First-principles data

r²SCAN gives AcNiGa2 (space group Cmmm) an unscreened Drude plasma frequency ħω_p of 3.71 eV, a lowest principal unscreened plasma frequency of 2.02 eV, a lowest-energy plasmon of 12.82 eV, a localised surface plasmon Q factor (−ε$_{1}$/ε$_{2}$) for 633 nm light of 0.11, a solar energy absorption of an opaque layer of 45 % and a VLT (10 nm film) of 32 %. r²SCAN gives Ru$_{2}$BaSi$_{2}$ (space group Fddd) an unscreened Drude plasma frequency ħω_p of 2.11 eV, a lowest principal unscreened plasma frequency of 1.56 eV, a lowest-energy plasmon of 12.55 eV, a solar energy absorption of an opaque layer of 53 %, a VLT (10 nm film) of 27 % and a hyperbolic bandwidth of 0.00 eV. r²SCAN gives Ga$_{2}$ZnMn$_{3}$ (space group P4/mmm) an unscreened Drude plasma frequency ħω_p of 4.39 eV, a lowest principal unscreened plasma frequency of 3.75 eV, a lowest-energy plasmon of 15.52 eV, a solar energy absorption of an opaque layer of 44 %, a VLT (10 nm film) of 24 % and a hyperbolic bandwidth of 0.00 eV. r²SCAN gives In$_{3}$Cu$_{2}$Mg$_{4}$ (space group C2/m) an unscreened Drude plasma frequency ħω_p of 6.32 eV, a lowest principal unscreened plasma frequency of 5.42 eV, a lowest-energy plasmon of 11.80 eV, a localised surface plasmon Q factor (−ε$_{1}$/ε$_{2}$) for 633 nm light of 0.60, a solar energy absorption of an opaque layer of 24 % and a VLT (10 nm film) of 14 %. r²SCAN predicts that GaMn$_{4}$Mo (space group F-43m) has an unscreened Drude plasma frequency ħω_p of 2.69 eV, a lowest-energy plasmon of 17.06 eV, a localised surface plasmon Q factor (−ε$_{1}$/ε$_{2}$) for 633 nm light of 0.08, a solar energy absorption of an opaque layer of 36 %, a VLT (10 nm film) of 14 % and an average interband ε₂ between 800 and 2500 nm of 55. r²SCAN gives Hf$_{5}$B$_{6}$ (space group Cmmm) an unscreened Drude plasma frequency ħω_p of 4.27 eV, a lowest principal unscreened plasma frequency of 2.83 eV, a lowest-energy plasmon of 21.46 eV, a solar energy absorption of an opaque layer of 49 %, a VLT (10 nm film) of 34 % and a hyperbolic bandwidth of 0.00 eV. r²SCAN predicts that RhTe (space group P2$_{1}$/c) has an unscreened Drude plasma frequency ħω_p of 2.74 eV, a lowest principal unscreened plasma frequency of 2.38 eV, a lowest-energy plasmon of 19.66 eV, a solar energy absorption of an opaque layer of 46 %, a VLT (10 nm film) of 23 % and a hyperbolic bandwidth of 0.00 eV. r²SCAN predicts that Ir$_{3}$Ta$_{2}$B$_{5}$ (space group Imm2) has an unscreened Drude plasma frequency ħω_p of 4.13 eV, a lowest principal unscreened plasma frequency of 2.53 eV, a solar energy absorption of an opaque layer of 43 %, a VLT (10 nm film) of 19 %, a hyperbolic bandwidth of 0.00 eV and an average interband ε₂ between 800 and 2500 nm of 31. r²SCAN gives Zn$_{2}$Ni$_{3}$Sr$_{2}$ (space group C2/m) an unscreened Drude plasma frequency ħω_p of 3.25 eV, a lowest principal unscreened plasma frequency of 2.39 eV, a lowest-energy plasmon of 6.25 eV, a localised surface plasmon Q factor (−ε$_{1}$/ε$_{2}$) for 633 nm light of 0.40, a solar energy absorption of an opaque layer of 42 % and a VLT (10 nm film) of 31 %. r²SCAN predicts that Ti$_{3}$Ag$_{3}$S$_{8}$ (space group R-3m) has an unscreened Drude plasma frequency ħω_p of 1.75 eV, a lowest principal unscreened plasma frequency of 1.48 eV, a lowest-energy plasmon of 19.09 eV, a solar energy absorption of an opaque layer of 63 %, a VLT (10 nm film) of 41 % and a hyperbolic bandwidth of 0.00 eV. r²SCAN predicts that InFeTi$_{2}$ (space group P4/mmm) has an unscreened Drude plasma frequency ħω_p of 3.08 eV, a lowest principal unscreened plasma frequency of 2.25 eV, a lowest-energy plasmon of 14.04 eV, a solar energy absorption of an opaque layer of 46 %, a VLT (10 nm film) of 22 % and a hyperbolic bandwidth of 0.00 eV. r²SCAN predicts that AlMg$_{2}$Ca$_{3}$ (space group P4/mmm) has an unscreened Drude plasma frequency ħω_p of 4.88 eV, a lowest principal unscreened plasma frequency of 4.67 eV, a lowest-energy plasmon of 10.54 eV, a localised surface plasmon Q factor (−ε$_{1}$/ε$_{2}$) for 633 nm light of 0.57, a solar energy absorption of an opaque layer of 32 % and a VLT (10 nm film) of 37 %. r²SCAN gives Ni$_{2}$MgSi (space group P6$_{3}$/mmc) an unscreened Drude plasma frequency ħω_p of 6.07 eV, a lowest principal unscreened plasma frequency of 5.09 eV, a lowest-energy plasmon of 17.94 eV, a localised surface plasmon Q factor (−ε$_{1}$/ε$_{2}$) for 633 nm light of 0.40, a solar energy absorption of an opaque layer of 38 % and a VLT (10 nm film) of 33 %. r²SCAN gives Pd7Al3 (space group C2/m) an unscreened Drude plasma frequency ħω_p of 4.28 eV, a lowest principal unscreened plasma frequency of 3.51 eV, a localised surface plasmon Q factor (−ε$_{1}$/ε$_{2}$) for 633 nm light of 0.31, a solar energy absorption of an opaque layer of 36 %, a VLT (10 nm film) of 24 % and an average interband ε₂ between 800 and 2500 nm of 44. r²SCAN predicts that RuWVNb (space group F-43m) has an unscreened Drude plasma frequency ħω_p of 3.24 eV, a lowest-energy plasmon of 10.79 eV, a localised surface plasmon Q factor (−ε$_{1}$/ε$_{2}$) for 633 nm light of 0.14, a solar energy absorption of an opaque layer of 32 %, a VLT (10 nm film) of 13 % and an average interband ε₂ between 800 and 2500 nm of 86. r²SCAN predicts that Au$_{2}$RhZr (space group I4/mmm) has an unscreened Drude plasma frequency ħω_p of 4.30 eV, a lowest principal unscreened plasma frequency of 3.58 eV, a lowest-energy plasmon of 11.05 eV, a solar energy absorption of an opaque layer of 49 %, a VLT (10 nm film) of 14 % and a hyperbolic bandwidth of 0.00 eV. r²SCAN gives SrPdAgSn2 (space group I-4m2) an unscreened Drude plasma frequency ħω_p of 5.41 eV, a lowest principal unscreened plasma frequency of 5.01 eV, a lowest-energy plasmon of 11.96 eV, a localised surface plasmon Q factor (−ε$_{1}$/ε$_{2}$) for 633 nm light of 0.46, a solar energy absorption of an opaque layer of 42 % and a VLT (10 nm film) of 48 %. r²SCAN predicts that ZnCu$_{2}$Ni$_{9}$ (space group P4/mmm) has an unscreened Drude plasma frequency ħω_p of 5.74 eV, a lowest principal unscreened plasma frequency of 5.66 eV, a lowest-energy plasmon of 10.91 eV, a localised surface plasmon Q factor (−ε$_{1}$/ε$_{2}$) for 633 nm light of 0.67, a solar energy absorption of an opaque layer of 29 % and a VLT (10 nm film) of 27 %. r²SCAN gives PdCo$_{2}$La$_{4}$ (space group I-42d) an unscreened Drude plasma frequency ħω_p of 1.48 eV, a lowest principal unscreened plasma frequency of 1.26 eV, a lowest-energy plasmon of 10.33 eV, a localised surface plasmon Q factor (−ε$_{1}$/ε$_{2}$) for 633 nm light of 0.14, a solar energy absorption of an opaque layer of 39 % and a VLT (10 nm film) of 19 %. r²SCAN predicts that RhNiGe (space group Pnma) has an unscreened Drude plasma frequency ħω_p of 2.73 eV, a lowest principal unscreened plasma frequency of 2.36 eV, a lowest-energy plasmon of 19.86 eV, a solar energy absorption of an opaque layer of 46 %, a VLT (10 nm film) of 26 % and a hyperbolic bandwidth of 0.00 eV. r²SCAN gives PtNiSr (space group P6$_{3}$/mmc) an unscreened Drude plasma frequency ħω_p of 2.07 eV, a lowest principal unscreened plasma frequency of 2.01 eV, a lowest-energy plasmon of 8.48 eV, a solar energy absorption of an opaque layer of 52 %, a VLT (10 nm film) of 27 % and a hyperbolic bandwidth of 0.00 eV. r²SCAN predicts that Al$_{6}$Ga$_{2}$Rh (space group P-62m) has an unscreened Drude plasma frequency ħω_p of 6.85 eV, a lowest principal unscreened plasma frequency of 5.21 eV, a lowest-energy plasmon of 16.65 eV, a localised surface plasmon Q factor (−ε$_{1}$/ε$_{2}$) for 633 nm light of 0.04, a solar energy absorption of an opaque layer of 30 % and a VLT (10 nm film) of 8 %. r²SCAN predicts that NbTi$_{2}$Y (space group P4/mmm) has an unscreened Drude plasma frequency ħω_p of 3.15 eV, a lowest principal unscreened plasma frequency of 3.05 eV, a lowest-energy plasmon of 15.85 eV, a solar energy absorption of an opaque layer of 42 %, a VLT (10 nm film) of 23 % and a hyperbolic bandwidth of 0.00 eV. r²SCAN+rVV10 gives ScHfTe4 (space group P2/m) an unscreened Drude plasma frequency ħω_p of 3.31 eV, a lowest principal unscreened plasma frequency of 2.63 eV, a lowest-energy plasmon of 1.19 eV, a spectral width of the transmission window above the plasmon of 0.00 eV, a solar energy absorption of an opaque layer of 60 % and a VLT (10 nm film) of 39 %.